Crystal	System	Theory	Remark	Result
amorphous Si3N4 with 4.3 NH2 and 4.3 NH per nm²	reaction N-H* + HfCl4 → N-HfCl3* + HCl at a full inhibitor layer of hexafluoroacetylacetone (enol) (bound by Hhfac + NH2* → C5HO2F6* + NH3; 1.7 per nm²), 1.16 nm² cell	optB88-vdW//r²SCAN+rVV10	not checked against measurements; its edge-sharing tetrahedra may be unusually reactive; one patch of a glass that a learned potential made; the slab has a lower form	apparent activation energy relative to the separated reactants 0.83 eV; energy barrier with respect to the adsorbed state 1.66 eV; ΔETS = ETS(with inhibitor) − ETS(without inhibitor), best site on each surface 2.05 eV; reaction energy from the separated reactants to the adsorbed products 0.54 eV; E(separated products) − E(separated reactants) 0.19 eV
clean tungsten (110) surface	reaction HfCp(NMe2)3 → C11H22HfN3* + H* (by C-H scission; HfCp(NMe2)3 = (cyclopentadienyl)tris(dimethylamido)hafnium) at a full inhibitor layer of thiophene (bound by thiophene → C4H4S*; 2.7 per nm²), less one molecule per cell,, 1.48 nm² cell	rev-vdW-DF2//r²SCAN+rVV10	not checked against measurements; from a constrained structure, not a true saddle; its electronic state is in doubt; the true top may be higher	apparent activation energy relative to the separated reactants -0.75 eV; energy barrier with respect to the adsorbed state 0.15 eV; ΔETS = ETS(with inhibitor) − ETS(without inhibitor), best site on each surface 1.91 eV
amorphous HfO2 surface with an OH density of 6.7 nm⁻²	reaction MoF6 → MoF5* + F* (with one of the surface's O pulled off it and onto the Mo in the product's settled form), 1.19 nm² cell	rev-vdW-DF2//r²SCAN+rVV10	r2SCAN+rVV10 missed its lab check on barriers; a higher saddle may lie on the way; one patch of a glass that a learned potential made; other bonds change too	apparent activation energy relative to the separated reactants -1.61 eV
TiN(100) (clean surface)	reaction Mo(PhEt)2 → C16H19Mo* + H* (by C-H scission, on the surface's metal atoms; Mo(PhEt)2 = bis(ethylbenzene)molybdenum) at a full inhibitor layer of pyridine (bound by pyridine → C5H4N* + ½ H2; 4.5 per nm²), 1.78 nm² cell	r²SCAN+rVV10	not checked against measurements; a structure isn't fully relaxed; its electronic state is in doubt; other bonds change too; the inhibitors move aside, over an unknown barrier	apparent activation energy relative to the separated reactants 1.97 eV; ΔETS = ETS(with inhibitor) − ETS(without inhibitor), best site on each surface 2.04 eV
ordinary-density a-SiO2 constructed with a bond-switching algorithm	reaction Si-O + H2O → Si-OH + H-O of one molecule with one Si-O bond, at one 1.62 Å bond picked for a low transition state, with the attacked Si bonded to 4 O, and the leaving O to 2 Si at an angle of 122° to the bond	rev-vdW-DF2 on r²SCAN+rVV10 geometries	barely checked against measurements; the glass is a bond-switching model; probably about 0.2 eV too low, to judge by coupled cluster on molecules; the attacked bond doesn't fully break	saddle-point energy (isolated molecule + pristine glass taken as zero) 0.33 eV; energy barrier relative to the most stable pre-reaction complex at the bond 0.84 eV
clean copper (111) surface	reaction [C6H13S]* + HfCl4 → Cl* + [C6H13S]HfCl3 at a full inhibitor layer of hexanethiol (bound by HexSH → C6H13S* + ½ H2; 6.1 per nm²), 1.48 nm² cell	rev-vdW-DF2//r²SCAN+rVV10	not checked against measurements; from a constrained structure, not a true saddle	apparent activation energy relative to the separated reactants 3.33 eV; energy barrier with respect to the adsorbed state 3.58 eV
clean ruthenium (0001) surface	reaction RuO4 → RuO4* (between the inhibitors) at a full inhibitor layer of butanethiol (bound by BuSH → C4H9S* + ½ H2; 5.7 per nm²), 1.57 nm² cell	r²SCAN+rVV10	not checked against measurements; the inhibitors move aside, over an unknown barrier; the top may be a constrained point on the way into the layer	apparent activation energy relative to the separated reactants 0.16 eV
bare Mo(110)	reaction TaCl5 → TaCl4* + Cl* at a full inhibitor layer of (dimethylamino)trimethylsilane (bound by SiMe3(NMe2) → SiC5H14N* + ½ H2; 2.0 per nm²), 1.54 nm² cell	optB88-vdW//r²SCAN+rVV10	not checked against measurements; the inhibitors move aside, over an unknown barrier; the top may be a constrained point on the way into the layer	apparent activation energy relative to the separated reactants -0.57 eV
amorphous Al2O3 surface with an OH density of 7.2 nm⁻²	reaction O-H* + Hf(NO3)4 → O-Hf(NO3)3* + HNO3, 1.11 nm² cell	r²SCAN+rVV10	this method missed its lab check on barriers; one patch of a glass that a learned potential made; other bonds change too; the slab has a lower form	apparent activation energy relative to the separated reactants -1.28 eV
amorphous organosilicate dielectric (SiCOH) averaging 0.33 methyl groups per silicon atom (simulated as Si30C10O55H30)	reaction Si-CH3 + H2 → Si-H + CH4 of one molecule with one Si-CH3 bond, at one 1.84 Å bond picked for a low transition state, with the attacked Si bonded to 3 O and 1 C, and the leaving C to 3 H and 1 Si at angles of 109°, 110° and 115° to the bond	PBE0-D3(BJ) on r²SCAN+rVV10 geometries	barely checked against measurements; the glass is a bond-switching model; other bonds change too; probably about 0.2 eV too low, to judge by coupled cluster on molecules	saddle-point energy (isolated molecule + pristine glass taken as zero) 2.86 eV; energy barrier relative to the most stable pre-reaction complex at the bond 2.97 eV
amorphous Ta2O5 with 4.7 OH per nm²	reaction O-H* + MoCl5 → O-MoCl4* + HCl at a full inhibitor layer of (dimethylamino)trimethylsilane (bound by SiMe3(NMe2) + H* → SiC3H9* + C2H7N; 3.9 per nm²), less one molecule per cell,, 1.27 nm² cell	HSE06-D3(BJ)//r²SCAN+rVV10	not checked against measurements; from a constrained structure, not a true saddle; one patch of a glass that a learned potential made; the slab has a lower form; the true top may be higher	apparent activation energy relative to the separated reactants 0.72 eV; energy barrier with respect to the adsorbed state 1.40 eV; ΔETS = ETS(with inhibitor) − ETS(without inhibitor), best site on each surface 3.17 eV
amorphous WO3, OH coverage 4.1 nm⁻² (native WOx model)	reaction O-[C5H13O2Si]* + Ru(EtCp)2 → O-Ru(EtCp)* + [C5H13O2Si]EtCp (Ru(EtCp)2 = bis(ethylcyclopentadienyl)ruthenium) at a full inhibitor layer of trimethoxy(propyl)silane (bound by Si(nPr)(OMe)3 + H* → SiC5H13O2* + CH4O; 2.0 per nm²), less one molecule per cell,, 1.46 nm² cell	HSE06-D3(BJ)//r²SCAN+rVV10	not checked against measurements; from a constrained structure, not a true saddle; one patch of a glass that a learned potential made	apparent activation energy relative to the separated reactants 4.14 eV; energy barrier with respect to the adsorbed state 5.31 eV